First-principles data

polar o-phase (Pca21) ZrO$_2$ (011) film with 8 layers of metal ions and vacuum on both sides, polar axis c, bare, faces named by its polarization as cut
functional: one-shot HSE06 on r²SCAN+rVV10 orbitals and geometries
remark: not checked against measurements
ΔE$_{bulk}$ of the parent phase relative to the m-phase (P21/c): 62.4 meV per cation

the reaction SiHF* → SiH* + F* on Si-terminated Mo5Si3(110)
functional: rev-vdW-DF2
remark: not checked against measurements
reaction energy at infinite separation of the adsorbed species: 0.30 eV

monoclinic HfO2 (P21/c), N on O's site, charge 0, spin 1/2, on the O site with 3 Hf at a mean 2.08 Å, about C1 symmetry
functional: PBEsol on HSE06 geometries
remark: this charge is never the stable one
total hafnium spin population: 0.01 electrons
total nitrogen spin population: 0.75 electrons
total oxygen spin population: 0.24 electrons

SrAu5 (P6/mmm)
functional: r2SCAN meta-GGA
remark: not checked against measurements
ħ²ω_p² (Drude, E ∥ a): 25.8 eV²
c-axis Drude plasma energy squared: 64.8 eV²